Calculated properties

AlMe3 adsorbed on bare amorphous Al2O3, coverage 0.90 per nm², intact; HSE06-D3//r²SCAN+rVV10 (remark: not checked against measurements; one small patch, and a learned potential made the glass; counts from the monomer, though the vapour can be largely dimers; at best metastable, as a reacted form is lower in r2SCAN+rVV10); adsorption energy E_ads (negative = exothermic) -2.68 eV
Ir(111) with adsorbed CH3CH2CH3; optB88-vdW//rev-vdW-DF2 (remark: the same calculation in rev-vdW-DF2 missed its lab check); E_ads (negative if bound) -0.49 eV; reaction energy of formation from gaseous CH4 and gaseous H2 0.85 eV
1,2,4-triazole adsorbed on α-cristobalite SiO2(101) with 2.4 OSiMe3 and 2.4 OH per nm², molecular adsorption, coverage 0.61 nm⁻²; rev-vdW-DF2//r²SCAN+rVV10 (remark: not checked against measurements; distant slab atoms move, so it may depend on the cell's size; one of several forms of this termination); adsorption energy E_ads (negative = exothermic) -0.86 eV
Rh(111) with adsorbed RhF6; RPBE//rev-vdW-DF2 (remark: the same calculation in rev-vdW-DF2 missed its lab check); E_ads (negative if bound) -3.06 eV; formation energy referenced to solid Rh and gas-phase HF and H2 4.29 eV
EtSH adsorbed on Si(100)-(2×1), with one H on each dimer atom, molecular adsorption, coverage 0.85 nm⁻²; r²SCAN+rVV10 (remark: not checked against measurements); adsorption energy E_ads (negative = exothermic) -0.28 eV
TiBr4 on a β-Si3N4(0001) substrate with NH2 and NH areal densities of 6.0 and 6.0 nm⁻², respectively, molecular adsorption, coverage 0.67 nm⁻²; HSE06-D3//r²SCAN+rVV10 (remark: not checked against measurements); adsorption energy E_ads (negative = exothermic) -1.22 eV
atomic F adsorbed on Si-terminated C49-TiSi2(021) (axes a < c < b); rev-vdW-DF2 (remark: this method missed its lab check); E_ads (negative if bound) -5.22 eV; reaction energy of formation from gaseous HF and gaseous H2 -1.33 eV
hexafluorobutadiene adsorbed on hydroxylated wurtzite ZnO(10-10), with 3.0 terminal OH, 3.0 bridging OH and 3.0 H2O per nm², coverage 0.75 per nm², intact; r²SCAN+rVV10 (remark: not checked against measurements; at best metastable, as a reacted form is lower in r2SCAN+rVV10); adsorption energy E_ads (negative = exothermic) -0.55 eV
CH2 adsorbed on bare monoclinic HfO2(-111), coverage 0.76 per nm², intact; HSE06-D3//r²SCAN+rVV10 (remark: not checked against measurements; a bond of the surface opens); adsorption energy E_ads (negative = exothermic) -3.26 eV
ZrI3 adsorbed on Si-terminated ZrSi2(021) (axes c < a < b); r²SCAN+rVV10//rev-vdW-DF2 (remark: the same calculation in rev-vdW-DF2 missed its lab check); E_ads (negative if bound) -3.95 eV; formation energy referenced to solid Zr and gas-phase HI and H2 -6.73 eV
O2 adsorbed on the Ru(0001) surface with 1.3 preadsorbed EtCp ligands per nm², supercell area of 1.59 nm²; optB88-vdW//rev-vdW-DF2 (remark: the same calculation in rev-vdW-DF2 missed its lab check on clean surfaces; an adsorbed state may be short-lived; only a state on top of the layer, and a chemisorbed one may have been missed); E_ads (negative if bound) -0.23 eV
Br adatom on Mo(321); rev-vdW-DF2 (remark: this method missed its lab check); E_ads (negative if bound) -4.24 eV; reaction energy of formation from gaseous HBr and gaseous H2 -2.56 eV
CoH(PF3)4 adsorbed on Al/Co-terminated CoAl(110); r²SCAN+rVV10//rev-vdW-DF2 (remark: the same calculation in rev-vdW-DF2 missed its lab check; the slab's lower magnetic state isn't used); E_ads (negative if bound) -0.62 eV; reaction energy to form it from solid cobalt and gaseous HF, PH3 and H2 -9.05 eV
O2/t-MoSi2(112) (Si-terminated); optB88-vdW//rev-vdW-DF2 (remark: the same calculation in rev-vdW-DF2 missed its lab check; the surface itself rearranges; some starts fell apart, so it may be short-lived); E_ads (negative if bound) -2.50 eV; reaction energy of formation from gaseous H2O and gaseous H2 2.27 eV
RuCp2 adsorbed on 4H-SiC(0001), with one H on each top Si atom, molecular adsorption, coverage 1.02 nm⁻²; r²SCAN+rVV10 (remark: not checked against measurements); adsorption energy E_ads (negative = exothermic) -0.37 eV
Cl2 adsorbed on bare amorphous InGaZnO4, coverage 0.86 per nm², intact; r²SCAN+rVV10 (remark: not checked against measurements; partly dissociated, with a bond stretched by over 18%; one small patch, and a learned potential made the glass; at best metastable, as a reacted form is lower in r2SCAN+rVV10); adsorption energy E_ads (negative = exothermic) -1.09 eV